Calculated properties

| Compound | Symmetry | System | Theory | Remark | Result |
|---|---|---|---|---|---|
| AlRuSr2O6 | Fm-3m | biaxially strained by +1% in the (001) plane | PBEsol+DMFT | not the ground state | largest long-lived d-shell local moment in the paramagnetic state 2.302 Bohr magnetons; largest instantaneous d-shell magnetic moment 2.624 Bohr magnetons |
| Ni3PtFe2 | P4/mmm | biaxially strained by -2.4% in the (001) plane | PBEsol+DMFT | - | largest long-lived d-shell local moment in the paramagnetic state 2.225 Bohr magnetons; largest instantaneous d-shell magnetic moment 2.591 Bohr magnetons |
| Co3Ta | Pmmn | - | PBEsol+DMFT | - | largest long-lived d-shell local moment in the paramagnetic state 0.434 Bohr magnetons; largest instantaneous d-shell magnetic moment 1.502 Bohr magnetons; ratio of the quasiparticle effective mass to the band mass 1.663 |
| Rh2Fe3 | P4/mmm | - | PBEsol+DMFT | - | largest long-lived d-shell local moment in the paramagnetic state 2.736 Bohr magnetons; largest instantaneous d-shell magnetic moment 2.920 Bohr magnetons |
| Co5Pd2Fe | I4/mmm | at a pressure of 1.5 GPa | PBEsol+DMFT | - | largest long-lived d-shell local moment in the paramagnetic state 1.896 Bohr magnetons; largest instantaneous d-shell magnetic moment 2.433 Bohr magnetons |
| AuMn4Tb | F-43m | - | PBEsol+DMFT | not the ground state | largest long-lived d-shell local moment in the paramagnetic state 2.355 Bohr magnetons; largest instantaneous d-shell magnetic moment 2.911 Bohr magnetons |
| PdIrZr4P2 | Pm | - | PBEsol+DMFT | - | largest long-lived d-shell local moment in the paramagnetic state 0.013 Bohr magnetons; largest instantaneous d-shell magnetic moment 0.837 Bohr magnetons; ratio of the quasiparticle effective mass to the band mass 1.002 |
| GaFe4Hf5 | P4/mmm | - | PBEsol+DMFT | - | largest long-lived d-shell local moment in the paramagnetic state 0.485 Bohr magnetons; largest instantaneous d-shell magnetic moment 1.719 Bohr magnetons; ratio of the quasiparticle effective mass to the band mass 1.567 |